DFT results

compound; symmetry; case; functional; remark; result
FeHf3Ir2; P4/mmm, tetragonal; +2.4% biaxial (001) strain at constant perpendicular cell length; SOGGA; -; "spin polarization near the Fermi level 28.30 %; maximum atom-resolved spin moment 0.965 μB; energy relative to the unstrained structure 24.77 meV atom⁻¹; ⟨σ∥⟩ (tension positive) 10.06 GPa"
BaF6Mo; R-3, rhombohedral; +1.12% shear, axes [11-20] and [0001]; r²SCAN; -; "spin polarization near the Fermi level 100 %; maximum atom-resolved spin moment 1.742 μB"
Co4FeV3; I4/mmm, tetragonal; at 7.5 GPa; PBEsol; doubtful; spin polarization near the Fermi level -3.71 %
CuF6Pt; R-3, rhombohedral; at 4 GPa; vdW-DF-C09; -; "spin polarization near the Fermi level -99.51 %; maximum atom-resolved spin moment 0.624 μB"
Cs2F6KTi; Fm-3m, cubic; -1.5% (111) biaxial strain; PBEsol; -; "spin polarization near the Fermi level 100 %; maximum atom-resolved spin moment 0.798 μB; ⟨σ∥⟩ (tension positive) -0.716 GPa"
Co7Rh; Fm-3m, cubic; -; PBEsol; -; "spin polarization near the Fermi level -65.86 %; maximum atom-resolved spin moment 1.873 μB"
AsCrOSi; Pmmn, orthorhombic; parallel magnetic moments; LDA; -; "spin polarization near the Fermi level 13.95 %; maximum atom-resolved spin moment 2.860 μB"
FeMnO7Sr3; Cmmm, orthorhombic; -; r²SCAN; doubtful; spin polarization near the Fermi level 78.20 %
Ga2O6V7; C2/m, monoclinic; lattice fixed to that of Ti7Ga2O6; PBEsol; doubtful: the run may have ended in a false, metastable or unconverged electronic or spin state; "spin polarization near the Fermi level 13.42 %; maximum atom-resolved spin moment 1.177 μB"
S2Se2VZr; P-3m1, trigonal; +2% (0001) biaxial strain; LDA; -; "spin polarization near the Fermi level 61.46 %; maximum atom-resolved spin moment 1.076 μB"
Ti3Co4; I4/mmm; -; r²SCAN; doubtful: two programs disagree under PBEsol; spin polarization near the Fermi level -10.09 %
Fe5CoZn2; Pbam; -; PBEsol; doubtful: two programs disagree under PBEsol; spin polarization near the Fermi level -21.27 %
WCo6; I4/mmm; -; PBEsol; -; "spin polarization near the Fermi level -55.22 %; maximum atom-resolved spin moment 1.635 μB"